Simulation summary

[r2SCAN] RuAl in Pm-3m, #221, freestanding 0.75 nm (100) film, 5 atomic planes, Al termination on each side, ordered O adsorption on the top surface at 5.6 atoms nm⁻², [010] transport at 300 K (remark: not checked against measurements): ballistic conductance per width (Fermi level shifted by -0.2 eV) = 5.45 G₀/nm, ballistic conductance per width (Fermi level shifted by -0.1 eV) = 5.68 G₀/nm, ballistic conductance per width (Fermi level shifted by +0.1 eV) = 4.56 G₀/nm, ballistic conductance per width (Fermi level shifted by +0.2 eV) = 3.91 G₀/nm